DFT results

Calculations on acetone adsorbed on Si(111), with one H on each top Si atom (intact molecule, surface coverage 0.87 nm^-2) with RPBE-D3//r2SCAN+rVV10 (remark: not checked against measurements; at best metastable, as a reacted form is lower in r2SCAN+rVV10) yield an adsorption energy (negative if bound) of -0.24 eV. Calculations on Co on Si's site near the interface of pseudomorphic Si0.75Ge0.25 on Si(001) (interface 1, 2.1 Å into Si₀.₇₅Ge₀.₂₅, 4×Si coordination) with hybrid DFT (HSE06) (remark: one site in one model) yield a transition level above valence band of Si (-1/-2) of 0.96 eV and a transition level below conduction band of Si (-1/-2) of 0.17 eV. Calculations on the reaction O-GaCl2* + H2O → O-GaCl(OH)* + HCl (co-reactant's ligand exchange; following O-H* + GaCl3 → O-GaCl2* + HCl; the grafted Ga is bonded to one O and one OH of the surface) on hydroxylated wurtzite ZnO(0001) surface with a bridging OH density of 5.6 nm⁻² (lateral cell area of 1.08 nm²) with HSE06-D3(BJ)//r2SCAN+rVV10 (remark: r2SCAN+rVV10 missed its lab check on barriers; the barrier may be largely the molecule's release from another site; the path ends above the lowest product, and the step's own rise may be far lower; the polar slab has an unscreened field; the products lie above the transition state; the reference surface relaxed to a lower form; the saddle covers only part of the step) yield an overall barrier (largest rise from any state to a later one, desorption included) of 3.18 eV. With HSE06 on r2SCAN geometries, we obtain for a Zn atom (bonded to 4 O at 1.92 to 2.03 Å) in amorphous Ga-Zn oxide (Ga:Zn = 1:1) (defect-free, quenched sample 6) (remark: such values missed their lab check; a learned potential made the glass) a quadrupole coupling C_Q of ⁶⁷Zn of 24.8 MHz. With HSE06-D3(BJ)//r2SCAN+rVV10, we obtain for the reaction Mg-O-H* + AlMe3 → Mg-O-AlMe2* + CH4 (next cycle's ligand exchange; following O-H* + MgCp2 → O-Mg(C5H5)* + CpH and then O-Mg(C5H5)* + H2O → O-Mg(OH)* + CpH; the grafted Mg is bonded to two O and one OH of the surface) on (101) face of α-cristobalite (SiO₂) bearing 4.9 single silanols (≡Si–OH) per square nanometre (lateral cell size 1.63 nm²) (remark: not checked against measurements; the reference surface relaxed to a lower form; the starting fragment isn't quite the equation's; the surface rearranged as it relaxed) a reaction energy (from the separated reactants to the separated products) of -1.38 eV, a reaction energy (from the separated reactants to the separated products, at the best site found) of -1.47 eV, a reaction energy (from the separated reactants to the adsorbed products, before desorption) of -1.58 eV and a desorption energy of the gaseous product of 0.19 eV. Calculations on the C_Ga centre near the interface of Al₂O₃-capped GaN(0001) (3.3 Å from the Al₂O₃/Ga-face GaN(0001) interface (interface 1), on the GaN side) with DFT (r2SCAN) (remark: one site in one model; one charge is only metastable; the same calculation in HSE06 missed its lab check) yield a transition level above valence band of GaN (+2/+1) of -0.03 eV, a transition level above valence band of GaN (+1/0) of 2.47 eV, a transition level above valence band of GaN (+1/-1) of 2.50 eV and a transition level above valence band of GaN (0/-1) of 2.54 eV. Calculations on an O atom (bonded to 3 Ga; 2.85 Å from the defect) (the higher in coupling of 2 such) at an O vacancy holding one H (charge +1; as H on metal; the missing O was bonded to 3 Ga; nearest metals Ga at 1.7 Å, Ga at 1.9 Å, Ga at 2.4 Å, Ga at 3.6 Å and Ga at 3.8 Å) in amorphous In-Ga-Zn oxide (In:Ga:Zn = 1:4:1) with LAK on r2SCAN geometries (remark: such values missed their lab check; a learned potential made the glass) yield a quadrupole coupling C_Q of ¹⁷O of 5.73 MHz. With HSE06 on r2SCAN geometries, we obtain for an In atom (bonded to 5 O; to 6 O without the defect; 2.75 Å from the defect) at an O vacancy holding two H (charge +2; as one H on metal and a hydroxyl; the missing O was bonded to 2 In and 2 Zn; nearest metals In at 2.1 Å, Zn at 2.1 Å, Zn at 2.4 Å, In at 2.8 Å and Zn at 3.0 Å) in amorphous In-Zn mixed oxide with a molar In-to-Zn ratio of 1:2 (remark: such values missed their lab check, which had only other elements; a learned potential made the glass; the sign means little, as η is near 1) a quadrupole coupling C_Q of ¹¹⁵In of -193 MHz. With PW6B95-D3(BJ)//ωB97X-D3(BJ), we obtain for the gas-phase protolysis SiCl2(CH3)2 + HCl → SiCl3CH3 + CH4 a reaction enthalpy at 298 K of -89.2 kJ/mol. With hybrid DFT (HSE06), we obtain for an N vacancy with added 2 F near the interface of Si3N4 on the polar faces of Al0.25Ga0.75N (1.4 Å into the Al0.25Ga0.75N from interface 1, the metal face, (0001), of Al0.25Ga0.75N against Si3N4) (remark: one site in one model) a net spin moment (charge state -1) of 0.00 μB. Calculations on a defect pair of a Ti atom occupying a Si lattice site and a N vacancy defect in beta-Si₃N₄ (N site with 3 Si ligands, mean bond length 1.73 Å, net spin moment 0 μB when the charge is +3 and 1 μB when it is +2, metastable geometry at charge +3) with HISS (remark: one charge is never the lowest (negative U); this method missed its lab check) yield a transition level above valence band (+3/+2) of 0.78 eV and a transition level below conduction band (+3/+2) of 5.85 eV. Calculations on Fe_5 cluster on the clean TaC(100) surface (lowest-energy 3D or upright configuration) with r2SCAN+rVV10 (remark: its magnetic state differs between methods) yield a shortest Fe-Fe distance within the cluster of 2.41 Å, a shortest distance to a surface C atom of 1.94 Å, a net Bader charge on the cluster of 0.57 e, a net Hirshfeld spin moment on the cluster of 15.4 μB and an adhesion energy against the free cluster frozen in this shape (positive if bound) of 9.37 eV. Calculations on a single Zn atom adsorbed at an A-type, square-microfaceted step of Ru(0001) with DFT (PBEsol) (remark: the same calculation in r2SCAN+rVV10 missed its lab check on metal adatoms) yield an adsorption energy at the step's foot, from the free atom (negative if bound) of -2.765 eV. With optB88-vdW//rev-vdW-DF2, we obtain for the reaction RuF5* → RuF4* + F* on Ru/Si-terminated CsCl-type RuSi(110) precovered with 4.1 I per nm² (0.97 nm² cell) (remark: the same calculation in rev-vdW-DF2 missed its lab check on clean surfaces' barriers; the layer rearranges into a higher form than its reference, and a lower one may exist; no saddle, as the path falls straight to the products; the top lies below the separated reactants or products) an energy of the proposed path's top relative to the gas-phase reactant of -3.32 eV. Calculations on Cl substituting for Co at the coincidence interface of Si-terminated CoSi2(111) with N-terminated wurtzite AlN(000-1) (Co replaced by a solute atom 1.5 Å from the interface, coverage one solute per 1.10 nm², 9 and 13 surface cells matched, relative rotation 13.9°, AlN strained 0.7% and 0.7%) with DFT (r2SCAN) (remark: not checked against measurements; an idealized interface, with no sites tried inside the AlN; may depend strongly on the coverage) yield a segregation energy from a substitutional site in bulk CoSi2 (negative if bound) of -0.47 eV. With LAK on r2SCAN+rVV10 geometries, we obtain for 2H-MoSe2 (P63/mmc) with O on 1% of the Se sites (3.2×10²⁰ cm⁻³) (bulk layered crystal, periodic array of neutral dopants, at the undoped r2SCAN+rVV10 lattice, no spin-orbit coupling) (remark: not checked against measurements) a shift of the valence band edge on doping (aligned at the host's cores) of 0.020 eV, a spectral weight kept by the valence band edge of 98 %, a share of the valence band edge on O of 0.7 %, a shift of the conduction band edge on doping (aligned at the host's cores) of 0.015 eV, a spectral weight kept by the conduction band edge of 96 % and a share of the conduction band edge on O of 0.1 %. Calculations on a C atom (bonded to H, 2 C and La; one of 15 alike) of intact adsorbed LaCp3 on (0001)-oriented α-Al₂O₃ with its surface hydroxylated to 15.3 bridging OH per nm² (surface coverage 0.73 nm⁻²) with PBEsol ΔSCF on r2SCAN+rVV10 geometries (remark: its lab check passed, but had no case like this; less sure, as electrons probably drifted into a level that the hole pulls down) yield a core-level C 1s binding energy (from the vacuum level of the adsorbate-free surface, calibrated to one measured line) of 288.30 eV. With DFT (r2SCAN), we obtain for Al on Ga's site next to In on Ga's site in wurtzite GaN (P63mc) (charge 0) a Bader charge of N (one atom 1.2 Å from the defect's centre) of -1.79 e, a Bader charge of N (mean over 2 atoms 2.5 Å from the defect's centre) of -1.81 e, a Bader charge of N (mean over 2 atoms 2.7 Å from the defect's centre) of -1.60 e, a Bader charge of N (one atom 3.3 Å from the defect's centre) of -1.81 e, a Bader charge of Ga (mean over 2 atoms 3.5 Å from the defect's centre) of 1.61 e and a Bader charge of N (one atom 3.5 Å from the defect's centre) of -1.60 e. Calculations on polar orthorhombic (Pca21) HfO2 with Al on 3.12% of the cation sites, Sc on 3.12% of the cation sites and compensating vacancies on 1.56% of the O sites (stress-free, one quasi-random Hf30AlScO63 cell, single domain, axis 1 the long one and 3 along the polarization as counted from fluorite) with r2SCAN+rVV10 (remark: not checked against measurements) yield a piezoelectric constant d33 of -2.8 pm/V, a piezoelectric constant d31 of -2.2 pm/V, a piezoelectric constant d32 of -1.5 pm/V, a piezoelectric constant d15 of -1.7 pm/V, a piezoelectric constant d24 of 6.2 pm/V and a piezoelectric constant d33,f of a clamped film (along c) of -3.96 pm/V. Calculations on a defect pair of a substitutional S dopant and the C self-interstitial in cubic diamond (C) (lowest-energy structure taken separately for each charge) with DFT (r2SCAN) yield a lowest principal value of the elastic dipole (positive if it expands the crystal) (charge +2, Fermi level at the valence band top) of 27.1 eV, a middle principal value of the elastic dipole (positive if it expands the crystal) (charge +2, Fermi level at the valence band top) of 46.7 eV and a highest principal value of the elastic dipole (positive if it expands the crystal) (charge +2, Fermi level at the valence band top) of 70.3 eV. With DFT-LDA, we obtain for polar orthorhombic (Pca21) Hf0.25Zr0.75O2 with uncompensated vacancies on 3.12% of the O sites (stress-free, one quasi-random Zr24Hf8O62 cell, uniform polarization reversal with oxygen crossing the cation planes, through Pbcm) (remark: not checked against measurements; a harder search found a lower structure) a switching barrier of 112.8 meV per formula unit and an energy of the reversed state relative to the start, with the dopants left in place of 3.4 meV per formula unit. Calculations on monoclinic (P21/c) ZrO2 with La on 6.25% of the cation sites, Sc on 6.25% of the cation sites and compensating vacancies on 3.12% of the O sites (stress-free, one quasi-random Zr28La2Sc2O62 cell) with DFT (r2SCAN) (remark: not checked against measurements; a more distorted form of the stress-free polar phase is lower) yield an energy relative to the polar Pca21 phase of -30.8 meV per formula unit. With rev-vdW-DF2//r2SCAN+rVV10, we obtain for the reaction Mg* + 2 Cl* + CH3SH(g) → Mg vacancy + MgCl(SCH3)(g) + HCl(g) at a top Mg atom (originally bonded to 5 Cl) on MgCl₂ (101̄4) (A = 1.56 nm² per surface cell) (remark: r2SCAN+rVV10 missed its lab check on which materials etch) an overall reaction energy per atom removed of 3.91 eV. With r2SCAN+rVV10 on rescaled r2SCAN geometries, we obtain for the H interstitial in tetragonal TiTaN₂ (I4₁/amd) (lowest-energy site, H coordinated by 2 Ta, 2 Ti and 4 N, referenced to H₂ gas) (remark: not checked against measurements; the real crystal is probably full of vacancies, unlike this ideal one) a solution energy (without zero-point energy) of 1.94 eV and a solution energy (with zero-point energy from r2SCAN) of 2.09 eV. With rev-vdW-DF2, we obtain for Mo(100) with subsurface interstitial N (1.3 N nm⁻², minimum-energy subsurface site no deeper than 2.15 Å) (remark: run without spin, though it may be magnetic) a largest displacement of a host atom of 0.64 Å and a strain energy of the host lattice of 1.36 eV. With DD-r2SCAN, we obtain for a defect pair of a W atom occupying an In lattice site and a Zn atom occupying an In lattice site in bixbyite In₂O₃ (Ia3̄) (lowest-energy structure taken separately for each charge) (remark: not checked against measurements) a lowest principal value of the elastic dipole (positive if it expands the crystal) (charge +2, Fermi level at the valence band top) of -6.9 eV, a middle principal value of the elastic dipole (positive if it expands the crystal) (charge +2, Fermi level at the valence band top) of -4.6 eV and a highest principal value of the elastic dipole (positive if it expands the crystal) (charge +2, Fermi level at the valence band top) of -2.4 eV. Calculations on the bound Cl–vacancy pair, with the vacancy on the Al site, in hexagonal Ta₂AlC (P6₃/mmc) (Cl coordinated by 3 Ta) with DFT (r2SCAN) (remark: rough, from a coarse k-mesh) yield a relaxation volume of 5.7 Å³. With optB88-vdW//rev-vdW-DF2, we obtain for the Langmuir–Hinshelwood reaction between SiH₄* and Cl* giving SiH₃* and HCl* on Si-terminated HfSi(210) (axis convention b < c < a) (remark: the same calculation in rev-vdW-DF2 missed its lab check; the path's real top is probably higher; only an estimate, as no saddle converged; a reactant or product has no intact minimum) an activation barrier from the separately adsorbed reactants of 2.04 eV. With optB88-vdW//rev-vdW-DF2, we obtain for Al(CH3)Cp adsorbed on Al-terminated Ni2Al3(10-11) (remark: the same calculation in rev-vdW-DF2 missed its lab check) a formation energy (against Al(s), CH4(g) and H2(g)) of 5.04 eV. With rev-vdW-DF2//r2SCAN+rVV10, we obtain for the reaction Ca* + ZrCl4(g) → [1 Zr in Ca's place, with 2 Cl adsorbed]* + CaCl2(g) at a top Ca atom (originally bonded to 5 O) on clean CaO(100) surface (A = 1.37 nm² per surface cell) (remark: not checked against measurements) a reaction energy of the conversion of -1.93 eV. Calculations on ZnO in the P63mc structure containing 5.9×10²⁰ hydrogen impurities per cubic centimeter on 1.39% of the oxygen lattice positions (non-SOC calculation, ordered array of neutral impurities, host at its undoped r2SCAN lattice constants) with TASK on r2SCAN geometries (remark: not checked against measurements) yield a number of free electrons per dopant of 1. Calculations on Si-Ge bond oxidation by H₂O₂ + HCl in water (SiGe, cluster model SiH(GeH₃)(OH)-GeH₃) (nonconcerted oxidation, 3 additional explicit H₂O, 1 M preformed etchant complex) with ωB97M-V/SMD//B3LYP-D4 (remark: this method missed its lab check; the change with temperature is unreliable; ωB97M-V's barriers for Ge and SiGe are far above those from measured etch rates) yield a Gibbs energy barrier at 80 °C (largest rise from the reactants or any minimum reached first) of 103.9 kJ/mol and a log10 of the Eyring rate per bond in s⁻¹ (80 °C, 1 mol/L of preassociated etchant) of -2.5.